Simulation summary

| formula | space group | method | result |
|---|---|---|---|
| Ba2WPN5 | P4/nmm | r2SCAN | ρ 6.81 g/cm3; energy above the convex hull of competing phases 348 meV atom⁻¹; cohesion energy 5.04 eV/atom; DOS at EF 0.20 per eV per atom |
| MoSbO4 | P-42_1m | r2SCAN+U | ρ 6.51 g/cm3; energy above the convex hull of competing phases 0 meV atom⁻¹ |
| YCu3Sb3 | P63/mmc | r2SCAN+rVV10 | ρ 6.98 g/cm3; energy above the convex hull of competing phases 177 meV atom⁻¹; cohesion energy 3.82 eV/atom; DOS at EF 0.31 per eV per atom |
| CrHf3N5 | C2/m | r2SCAN | ρ 10.81 g/cm3; energy above the convex hull of competing phases 43 meV atom⁻¹; cohesion energy 6.77 eV/atom |